rhombohedral Ca₃Zn₃Bi₂SbH₃ (R3, rhombohedral); LAK (remark: doubtful: it includes the strain energy of another functional's geometry); energy of mixing from CaZnSbH and CaZnBiH in the P3m1 structure: 0.809 meV/atom